Calculated properties

diffusion of the pair of substitutional W and a vacancy on Al sites along the Σ5 (310)[001] symmetric tilt grain boundary in CsCl-type RhAl was studied in r2SCAN (remark: not checked against measurements; not relaxed in its magnetic state), where its defect formation energy at the boundary minus that of the same defect in bulk RhAl equals -1.30 eV.